Computed values

Crystal	Space group	System	Theory	Result
K₂NaZn₂H₅C₄O₁₄	P2₁/c	-	r²SCAN+rVV10	zz component of the K electric-field-gradient tensor in its principal axis system -1.88 ×10²¹ V/m²; K quadrupolar asymmetry parameter ηQ 0.81; size of the K NMR quadrupolar coupling CQ 2.74 MHz; highest K NQR frequency 1.51 MHz; zz component of the Na electric-field-gradient tensor in its principal axis system 1.92 ×10²¹ V/m²; Na quadrupolar asymmetry parameter ηQ 0.57
Mg₃RhAu₂In₃	P6̄2m	-	DFT-r2SCAN	absorption cross section per unit volume of a small sphere in water from 400 to 700 nm 16 μm²/μm³; absorption cross section per unit volume of a small sphere in water from 700 to 1350 nm 3.7 μm²/μm³
CrB-type PrGa	-	-	DFT-r2SCAN	imaginary part of the interband dielectric function at 3 eV 11; imaginary part of the interband dielectric function at 5 eV 11
ScNi2Ga	Fm-3m	-	DFT-r2SCAN	E_f -0.56 eV per atom
Sr2CrO4	P21/c	-	r²SCAN+U	Weiss temperature -1.6 K
LuFe₂	P6₃/mmc	-	DFT-r2SCAN	log-log slope of magnetic moment versus volume 0.89; modulus of hydrostatic compression 93.5 GPa
CoNi4Rh2Ir	P2/m	-	DFT-r2SCAN	magnetization M 0.89 μ_B/atom
Mn2AtCl3	P-3m1	-	DFT-HSE06	max abs(m) in Mn atomic spheres 4.54 μB
BaMnSb₂	I4/mmm	-	r²SCAN+rVV10	incompressibility 42 GPa
AgZn2In2	C2/c	-	DFT-r2SCAN	mean atomic volume 20.2 Å³ per atom
YbFe₂Si₂	I4/mmm	-	DFT-r2SCAN	modulus of the Yb atomic spin moment with SO coupling 0.25 μB; modulus of the Fe atomic spin moment with SO coupling 2.47 μB; net spin magnetisation including spin-orbit coupling 4.44 μB per formula unit
MnRhSi	P-62m	-	DFT-r2SCAN	lightness (L*) 73; CIE 1976 a* coordinate 3; CIELAB b* (+ yellow, − blue) -3; C*ab 4
K3Ag2CdCl9	P-3m1	-	r²SCAN+rVV10	absorption cross section per unit volume of a small sphere in water from 400 to 700 nm 6.5 μm²/μm³; absorption cross section per unit volume of a small sphere in water from 700 to 1350 nm 35 μm²/μm³
FeNi4Pt3	Immm	-	DFT-r2SCAN	calculated band gap Eg 0.00 eV
HgTcO4F	C2/m	-	r²SCAN with spin–orbit coupling	valence-band spin splitting Δv 0.00 meV; k-linear spin-splitting coefficient of the valence band 0.00 eV Å; spin splitting ΔCB 0.00 meV; conduction band spin splitting parameter αc 0.00 eV Å
SbTe	Imm2	-	r²SCAN+rVV10	mean atomic volume 33.7 Å³ per atom
La₃IrGa₃Ge₂	P6̄2m	-	DFT-r2SCAN	mean atomic volume 22.4 Å³ per atom
Zr₂CP	P6₃/mmc	-	DFT-r2SCAN	first-neighbor distance r(Zr–C) 2.37 angstrom; first-neighbor distance r(Zr–P) 2.67 angstrom
La₂Rh₄Ge₃P	P4̄m2	-	DFT-r2SCAN	average net Bader charge per La atom 1.61 e; average net Bader charge per Rh atom -0.70 e; average net Bader charge per Ge atom 0.02 e; average net Bader charge per P atom -0.48 e
C₂₄H₂₈I₂N₄Pd	P1̄	-	r²SCAN+rVV10	zz component of the I electric-field-gradient tensor in its principal axis system 56.5 ×10²¹ V/m²; I quadrupolar asymmetry parameter ηQ 0.07; size of the I NMR quadrupolar coupling CQ 940 MHz; highest I NQR frequency 282 MHz
Mg8Pt2Si	Immm	-	DFT-r2SCAN	first-neighbor distance r(Mg–Pt) 2.71 angstrom; nearest-neighbour spacing d(Mg–Mg) 2.79 angstrom; first-neighbor distance r(Mg–Si) 2.81 angstrom
NbFe₂B₄	Immm	-	DFT-r2SCAN	nearest-neighbour spacing d(B–B) 1.78 angstrom; first-neighbor distance r(Fe–B) 2.11 angstrom; first-neighbor distance r(Nb–B) 2.38 angstrom
LaPt₂SnSb	P4/nmm	121Sb Mössbauer spectroscopy	DFT-r2SCAN	isomer shift at Sb nuclei (InSb standard) 2.00 mm/s; Mössbauer quadrupole coupling of antimony -1.03 mm/s; zz component of the Sb electric-field-gradient tensor in its principal axis system 2.35 ×10²¹ V/m²; Sb quadrupolar asymmetry parameter ηQ 0.00
Ba₃PuZr₂O₉	P3̄m1	-	r²SCAN+U	Ba 5p PDOS per atom integrated over occupied states 5.9; mean energy of the filled barium 5p states measured from the valence band edge -12.03 eV; Pu 6d PDOS per atom integrated over occupied states 1.5; mean energy of the filled plutonium 6d states measured from the valence band edge -3.55 eV; Pu 5f PDOS per atom integrated over occupied states 4.8; mean energy of the filled plutonium 5f states measured from the valence band edge -1.13 eV
BiTiNbO₆	P1	-	DFT-r2SCAN	shear modulus 59.9 GPa; elastic modulus (E) 154 GPa; Poisson ratio 0.28; theoretical density 6.12 g/cm^3; modulus of hydrostatic compression 116 GPa; AU 0.78
Y₄MgAg₂Zn	R3̄m	-	DFT-r2SCAN	D(EF) 0.84 per eV per atom
AsTe	P1̄	-	r²SCAN+rVV10	fraction of incident sunlight absorbed by an opaque specimen 59 %; visible light transmittance of a 10 nm film 30 %; hyperbolic bandwidth 0.00 eV; interband ε2 averaged over 800–2500 nm 5.7
ScSnF₇	P2₁/c	-	DFT-r2SCAN	electron band mass 1.30 m0
Y₄NiCu₃	Pmm2	-	DFT-r2SCAN	Y 4d PDOS per atom integrated over occupied states 2.2; EF-referenced center of mass of the occupied Y 4d partial DOS -1.91 eV; Ni 3d PDOS per atom integrated over occupied states 8.9; EF-referenced center of mass of the occupied Ni 3d partial DOS -1.81 eV; Cu 3d PDOS per atom integrated over occupied states 9.7; EF-referenced center of mass of the occupied Cu 3d partial DOS -3.43 eV
AgCuFeF₆	C2/c	-	r²SCAN+U	calculated minimum vertical gap between the valence and conduction bands 1.49 eV
Tl3Mg2ZnF9	P-3m1	-	r²SCAN shifted to the HSE06 gap	long-wavelength limit of the optical refractive index n∞ 1.79; ε∞ 3.19; refractive index n (λ = 589 nm) 1.82; long-wavelength refractive-index anisotropy 0.000; 589 nm birefringence 0.000; Abbe number Vd 34
ScHf₄Se₈	R3̄m	-	DFT-r2SCAN	intraband plasma frequency 3.64 eV; rms band velocity at the Fermi level 6.09 ×10⁵ m/s; ρ0 × λ 23.6 ×10⁻¹⁶ Ω m²; smallest intraband plasma frequency 2.57 eV; Drude plasma energy (maximum over directions) 4.08 eV; electrical resistivity times electron mean free path (ρ·λ) for transport along the best axis 18.7 ×10⁻¹⁶ Ω m²